First-principles data

Compound	System	Functional	Remark	In-plane stress along the cell's 5.03 Å edge (of the equally strained bulk crystal, positive if tensile) [GPa]	In-plane stress perpendicular to the cell's 5.03 Å edge (of the equally strained bulk crystal, positive if tensile) [GPa]	In-plane shear stress magnitude along the cell's 5.03 Å edge (of the equally strained bulk crystal) [GPa]	Surface stress along the cell's 5.03 Å edge (positive if tensile) [N/m]	Surface stress perpendicular to the cell's 5.03 Å edge (positive if tensile) [N/m]	Magnitude of the shear surface stress along the cell's 5.03 Å edge [N/m]
substrate-free Hf$_{0.5}$Zr$_{0.5}$O$_2$ film 8 cation layers thick, cut parallel to the (011) plane of the monoclinic P21/c crystal	ordered in alternate Hf and Zr planes, both in-plane lattice constants strained by -1.5%, zero adsorbate coverage	r2SCAN+rVV10	not checked against measurements	-4.73	-5.37	0.78	0.19	5.45	0.95